formula	case	functional	remark	result
an O vacancy with added S near the interface of HfO2/SiO2 on Si(001)	0.1 Å into the amorphous SiO2 from interface 1, the upper (001) face of Si against SiO2	r²SCAN	one site in one model; includes a wider rearrangement of the stack; not checked against measurements	S binding energy at fixed charge state q = 0 (free-atom reference, positive = bound) 3.89 eV; S detachment energy to a free atom (electron chemical potential at the Si valence band top, positive if bound) 3.89 eV; dissociation energy to release a free S atom with the Fermi level at midgap of Si (positive if bound) 3.89 eV; dissociation energy to release a free S atom with the Fermi level at the CBM of Si (positive if bound) 3.89 eV
Si dangling bond (backed by three N) after S addition, near the interface of Si<sub>3</sub>N<sub>4</sub> on the polar faces of GaN	1.0 Å into the amorphous Si3N4 from interface 2, the N face, (000-1), of GaN against Si3N4	r²SCAN	one site in one model; the site was built around H, so may be tight; a lower structure may be missing; the passivant also bonds to other atoms; not checked against measurements	S binding energy at fixed charge state q = -1 (free-atom reference, positive = bound) 4.82 eV; energy gain on capture of a neutral S atom from vacuum (Fermi level at the GaN conduction-band minimum, positive if exothermic) 4.46 eV
an O vacancy with added S near the interface of amorphous HfO2 on amorphous InGaZn4O7	0.6 Å into the amorphous InGaZn4O7 from interface 1	HISS	one site in one model; a nearby site is lower; a lower state of another sort isn't counted; includes a wider rearrangement of the stack; a lower structure may be missing; the passivant doesn't stay bonded at the defect; an unsure charge correction; not checked against measurements	E<sub>b</sub>(S) at E<sub>F</sub> = E<sub>V</sub> of a-InGaZn<sub>4</sub>O<sub>7</sub> (vs. free S atom, E<sub>b</sub> > 0 means bound) 12.47 eV; detachment energy of sulfur as a free atom when the Fermi level lies at midgap of amorphous InGaZn<sub>4</sub>O<sub>7</sub> 5.68 eV
O vacancy with added S near the interface of amorphous Al<sub>2</sub>O<sub>3</sub> on β-Ga<sub>2</sub>O<sub>3</sub>(-201)	1.1 Å into the β-Ga2O3 from interface 1	r²SCAN	one site in one model; not checked against measurements	S binding energy at fixed charge state q = +2 (free-atom reference, positive = bound) 1.57 eV; S binding energy at fixed charge state q = +1 (free-atom reference, positive = bound) 2.54 eV; S binding energy at fixed charge state q = 0 (free-atom reference, positive = bound) 2.72 eV; binding energy (positive if bound) relative to a free S atom (Fermi level at the VBM of β-Ga2O3) 1.57 eV; binding energy (positive if bound) relative to a free S atom (Fermi level at mid-gap of β-Ga2O3) 2.72 eV; binding energy (positive if bound) relative to a free S atom (Fermi level at the CBM of β-Ga2O3) 2.72 eV
(V_O + S) near the interface of amorphous SiO<sub>2</sub> with overlying orthorhombic Hf<sub>0.5</sub>Zr<sub>0.5</sub>O<sub>2</sub>(100)	0.7 Å into the orthorhombic Hf0.5Zr0.5O2 from interface 1	HSE	one site in one model; not checked against measurements	S binding energy at fixed charge state q = +1 (free-atom reference, positive = bound) 2.23 eV; S binding energy at fixed charge state q = 0 (free-atom reference, positive = bound) 5.04 eV; binding energy (positive if bound) relative to a free S atom (Fermi level at the CBM of orthorhombic Hf0.5Zr0.5O2) 5.04 eV
missing O atom with S added, near the boundary of amorphous Al<sub>2</sub>O<sub>3</sub> on amorphous SiO<sub>2</sub>	0.6 Å into the amorphous Al2O3 from interface 1	r²SCAN	one site in one model; a lower structure may be missing; includes a wider rearrangement of the stack; its depth differs with its charge; not checked against measurements	S binding energy at fixed charge state q = +2 (free-atom reference, positive = bound) 1.64 eV; E<sub>b</sub>(S) at E<sub>F</sub> = E<sub>V</sub> of a-Al<sub>2</sub>O<sub>3</sub> (vs. free S atom, E<sub>b</sub> > 0 means bound) 1.64 eV
a regular As-As bond with added S near the interface of Al2O3 on As-terminated In0.5Ga0.5As(001)	1.2 Å into the In0.5Ga0.5As from interface 1, the upper As-terminated (001) face of In0.5Ga0.5As against Al2O3	HSE	one site in one model; the passivant doesn't stay bonded at the defect; includes a wider rearrangement of the stack; not checked against measurements	S binding energy at fixed charge state q = +2 (free-atom reference, positive = bound) 3.63 eV; S binding energy at fixed charge state q = +1 (free-atom reference, positive = bound) 3.71 eV; S binding energy at fixed charge state q = 0 (free-atom reference, positive = bound) 3.37 eV; binding energy relative to an isolated S atom (positive if bound) with the Fermi level at the valence band maximum of In<sub>0.5</sub>Ga<sub>0.5</sub>As 3.53 eV; binding energy with respect to free atomic sulfur for a mid-gap Fermi level in In<sub>0.5</sub>Ga<sub>0.5</sub>As (positive means favourable) 3.37 eV; energy gain on capture of a neutral S atom from vacuum (Fermi level at the In<sub>0.5</sub>Ga<sub>0.5</sub>As conduction-band minimum, positive if exothermic) 3.37 eV
O vacancy with added S near the HfO<sub>2</sub>/Si(001) interface	0.3 Å into the amorphous HfO2 from interface 1, the upper (001) face of Si against HfO2	HISS	one site in one model; the defect moves or rebonds away from this site; a nearby site is lower; not checked against measurements	S binding energy at fixed charge state q = 0 (free-atom reference, positive = bound) 4.59 eV; dissociation energy to release a free S atom with the Fermi level at the CBM of Si (positive if bound) 4.59 eV